Computed values

| Crystal | Space group | Case | Method | Remark | Result |
|---|---|---|---|---|---|
| V6MnRu | P4/mmm | - | PBEsol | - | density of electronic states g(E) within roughly 0.2 eV on either side of the Fermi level 0.777 states/eV per atom |
| FeRh3Al2 | P4/mmm | -2.4% biaxial strain in the (001) plane, other dimensions held | rSCAN | - | density of electronic states g(E) within roughly 0.2 eV on either side of the Fermi level 0.356 states/eV per atom; spin polarisation near the Fermi level -41.77 %; maximum atom-resolved spin moment 3.462 Bohr magnetons |
| VPd5As | P4/mmm | - | r²SCAN | - | density of electronic states g(E) within roughly 0.2 eV on either side of the Fermi level 0.460 states/eV per atom; spin polarisation near the Fermi level 59.00 %; maximum atom-resolved spin moment 2.071 Bohr magnetons; orbital contribution to the magnetic moment of the most magnetic element 0.010 Bohr magnetons |
| Pd4InGa5 | Cm | - | AM05 | - | density of electronic states g(E) within roughly 0.2 eV on either side of the Fermi level 0.296 states/eV per atom |
| MoCr4In | F-43m | on the lattice of MoCr4Al | PBEsol | - | density of electronic states g(E) within roughly 0.2 eV on either side of the Fermi level 0.677 states/eV per atom; arithmetic mean of the Voigt and Reuss shear moduli 117.2 GPa; Hill-averaged Young's modulus 310.3 GPa; elastic stiffness constant C11 436.3 GPa; elastic stiffness constant C12 220.8 GPa; elastic stiffness constant C44 124.0 GPa |
| InB3N2P2 | Pm | - | HSE06 | - | density of electronic states g(E) within roughly 0.2 eV on either side of the Fermi level 0.117 states/eV per atom |
| La2GaAl4Si | Amm2 | - | vdW-DF-C09 | doubtful | density of electronic states g(E) within roughly 0.2 eV on either side of the Fermi level 0.303 states/eV per atom |
| LiPd2In | Fm-3m | - | rMS-RPBEl | - | density of electronic states g(E) within roughly 0.2 eV on either side of the Fermi level 0.429 states/eV per atom; mean magnitude of the group velocity on the Fermi surface 7.222 10⁵ m/s |